r2SCAN meta-GGA predicts that a B antisite on the N site neighboring C on the N site in h-boron nitride (using measured cell parameters, net charge -1) has a Bader charge of B (one atom 2.7 Å from the defect's centre) of 1.11 e, a Bader charge of N (mean over 2 atoms 3.3 Å from the defect's centre) of -2.22 e, a Bader charge of N (mean over 2 atoms 3.4 Å from the defect's centre) of -2.23 e, a Bader charge of B (one atom 3.7 Å from the defect's centre) of 2.22 e, a Bader charge of N (mean over 2 atoms 3.7 Å from the defect's centre) of -2.21 e and a Bader charge of B (one atom 4.0 Å from the defect's centre) of 2.21 e.